Within r2SCAN+rVV10, the band of the antisymmetric C-H stretch of CH2 bonded to two C (2 modes per cell) at the reacting site after the step O-H* + SiMe3(NC4H8) → O-SiMe2(NC4H8)* + CH4 on a-SiO2 surface at a coverage of 4.1 OH/nm² (computational cell 1.5 nm² in area) (remark: such values missed their lab check in r2SCAN+rVV10; one small patch, and a learned potential made the glass; the product may have lower forms) is found to have a minimum harmonic wavenumber among the band's modes of 3097 cm-1 and an ω_harm (highest mode of the band) of 3103 cm-1.